- sapphire (aluminium oxide), Sc dopant on an Al site, charge +1, spin 1/2, about C1 symmetry, nucleus: O with 3 Al at 1.85 to 1.95 Å and 1 Sc at 2.04 Å, 2.49 Å from the atom with the most spin: HSE06 hybrid DFT smallest-magnitude principal value of the ¹⁷O hyperfine tensor 1.76 MHz, intermediate-magnitude principal value of the ¹⁷O hyperfine tensor 1.79 MHz, ¹⁷O HFC principal value Aii (greatest in magnitude) -26.0 MHz, core contribution to the ¹⁷O Fermi contact term 7.45 MHz
- monoclinic ZrO2 (P21/c), Ir on Zr's site, charge +3, spin 2, about C1 symmetry, nucleus: O with 1 Ir at 1.94 Å and 3 Zr at 2.31 to 2.76 Å, 1.94 Å from the atom with the most spin: HSE06 hybrid DFT smallest-magnitude principal value of the ¹⁷O hyperfine tensor 4.11 MHz, intermediate-magnitude principal value of the ¹⁷O hyperfine tensor -7.72 MHz, ¹⁷O HFC principal value Aii (greatest in magnitude) -20.7 MHz, core contribution to the ¹⁷O Fermi contact term 9.92 MHz